Calculated properties

At the DFT-PBEsol level, neutral zinc on the nickel site in NiZnGa (space group P42/mmc) (supercell of 24 atoms) shows a mean density of states in a window of roughly ±0.4 eV centred on EF of 0.362 states/eV per atom.
According to vdW-DF3-opt2, Ta4W5 (space group I4/mmm) has a mean density of states in a window of roughly ±0.4 eV centred on EF of 0.656 states/eV per atom.
At the DFT-PBEsol level, the neutral boron interstitial in Ca6InO8 (space group Fm-3m) (supercell of 30 atoms) (remark: doubtful: the average over energy may be far from the value at the Fermi level itself, and can even change the other way) shows a mean density of states in a window of roughly ±0.4 eV centred on EF of 0.085 states/eV per atom.
At the SCAN+rVV10 level, neutral niobium on the yttrium site in YNbSn (space group P4/nmm) (supercell of 24 atoms) shows a mean density of states in a window of roughly ±0.4 eV centred on EF of 0.720 states/eV per atom.
At the SOGGA level, RuPt4Cu2Al (space group P4/mmm) shows a mean density of states in a window of roughly ±0.4 eV centred on EF of 0.967 states/eV per atom.
According to DFT-r2SCAN, a palladium-on-platinum substitution in TiPtCu4 (space group F-43m) (12.5% Pd doping) has a mean density of states in a window of roughly ±0.4 eV centred on EF of 0.480 states/eV per atom.
At the DFT-HSE06 level, TaNb4Cu4Si4 (space group I4/m) shows a mean density of states in a window of roughly ±0.4 eV centred on EF of 0.239 states/eV per atom.
At the DFT-r2SCAN level, Mg2Ni3B (space group R-3m) shows a mean density of states in a window of roughly ±0.4 eV centred on EF of 0.444 states/eV per atom.
According to DFT-PBEsol, LiErNiSn (space group F-43m) has a mean density of states in a window of roughly ±0.4 eV centred on EF of 1.429 states/eV per atom, a DOS spin polarization near EF of -80.08 % and a max. atomic spin moment ms of 2.609 Bohr magnetons.
At the DFT-r2SCAN level, a bismuth-on-sulfur substitution in a sheet of tantalum disulfide (TaS2) (substitution level 1/24) shows a mean density of states in a window of roughly ±0.4 eV centred on EF of 0.320 states/eV per atom.
At the DFT-PBEsol level, ZrRuAl (space group P31m) shows a mean density of states in a window of roughly ±0.4 eV centred on EF of 0.684 states/eV per atom.
According to DFT (LDA), an arsenic-on-tellurium substitution in palladium monotelluride (PdTe) (space group R-3m) (substitution level 1/14) has a mean density of states in a window of roughly ±0.4 eV centred on EF of 0.509 states/eV per atom.
At the OFR2 level, an yttrium-on-titanium substitution in Heusler TiCo2Al (substitution level 1/8) shows a mean density of states in a window of roughly ±0.4 eV centred on EF of 0.415 states/eV per atom, a DOS spin polarization near EF of 79.19 %, a net spin magnetic moment per cell of 7 Bohr magnetons and a max. atomic spin moment ms of 0.626 Bohr magnetons.
At the DFT-HSE06 level, LaCu10In (space group Pmmm) shows a mean density of states in a window of roughly ±0.4 eV centred on EF of 0.315 states/eV per atom.
According to DFT-PBEsol, an antimony-on-palladium substitution in B2 PdIn (substitution level 1/16) has a mean density of states in a window of roughly ±0.4 eV centred on EF of 0.336 states/eV per atom.
According to DFT-PBEsol, CoRh2S4 (space group Fd-3m) has a mean density of states in a window of roughly ±0.4 eV centred on EF of 0.568 states/eV per atom.
At the DFT-PBEsol level, a nickel-on-cobalt substitution in FeCoB2 (space group Amm2) (+2% biaxial strain in the (100) plane (indexed on the ordered cell), 16.7% Ni doping) shows a mean density of states in a window of roughly ±0.4 eV centred on EF of 0.647 states/eV per atom, a DOS spin polarization near EF of -19.36 %, a net spin magnetic moment per cell of 4.927 Bohr magnetons and a max. atomic spin moment ms of 0.966 Bohr magnetons.
According to vdW-DF2, Sc4Ni3In (space group C2/m) has a mean density of states in a window of roughly ±0.4 eV centred on EF of 0.755 states/eV per atom.
At the r2SCAN+SOC level, a vanadium-on-titanium substitution (site 1 of 3) in Ti5Mo2C7 (space group R-3m) (20% V doping) shows a mean density of states in a window of roughly ±0.4 eV centred on EF of 0.312 states/eV per atom.
At the DFT-r2SCAN level, a strontium-on-calcium substitution in Ca2LaIn9 (space group P4/mmm) (substitution level 1/4) shows a mean density of states in a window of roughly ±0.4 eV centred on EF of 0.479 states/eV per atom.
According to DFT-HSE06, ZrNiCuSi2 (space group I-4m2) has a mean density of states in a window of roughly ±0.4 eV centred on EF of 0.218 states/eV per atom.
According to SG4, a neutral Co-on-Ru antisite (site 2 of 3) in Ca2Ru3CoGe4 (space group P-4m2) (30-atom cell) has a mean density of states in a window of roughly ±0.4 eV centred on EF of 0.573 states/eV per atom.
At the vdW-DF-cx level, La2YSb2 (space group P4/mbm) shows a mean density of states in a window of roughly ±0.4 eV centred on EF of 0.920 states/eV per atom.
At the DFT-PBEsol level, In substituting for Ga in Mn2ZnGa (space group P4/mmm) (1 in 8) shows a mean density of states in a window of roughly ±0.4 eV centred on EF of 0.582 states/eV per atom, a DOS spin polarization near EF of -29.89 %, a net spin magnetic moment per cell of 41.93 Bohr magnetons and a max. atomic spin moment ms of 2.675 Bohr magnetons.